We ran the study of a defect in DD-RSH-CAM (with r2SCAN's lattice and size correction) on the Sn_Ge defect in monoclinic SnGe2O6 (C2/c, #15) and found that its defect's donor level by DD-RSH-CAM, below the conduction-band bottom is 4.81 eV and its defect's deepest level by DD-RSH-CAM, from the nearer band edge is 1.84 eV.

We ran the study of a defect in DD-RSH-CAM (with r2SCAN's lattice and size correction) on the H_i defect in rhombohedral RhSc3O6 (R-3, #148) and found that its defect's donor level by DD-RSH-CAM, below the conduction-band bottom is 2.33 eV, its defect's acceptor level by DD-RSH-CAM, above the valence-band top is 3.85 eV, its defect's deepest level by DD-RSH-CAM, from the nearer band edge is 2.33 eV and its formation energy of interstitial H⁺ at the valence-band top, from H2 gas, by DD-RSH-CAM is -1.41 eV.

We ran the study of a defect in DD-RSH-CAM (with r2SCAN+rVV10's lattice and size correction) on O vacancy in Ca4Bi2O (I4/mmm) and found that its defect's donor level by DD-RSH-CAM, below the conduction-band bottom is 0.68 eV and its defect's deepest level by DD-RSH-CAM, from the nearer band edge is 0.68 eV.

We ran the study of a defect in DD-RSH-CAM (in r2SCAN's lattice) on the Pd_i defect in orthorhombic ZnBi2O5 (Pbca, #61) and found that its defect's donor level by DD-RSH-CAM, below the conduction-band bottom is 0.33 eV and its defect's deepest level by DD-RSH-CAM, from the nearer band edge is 0.87 eV.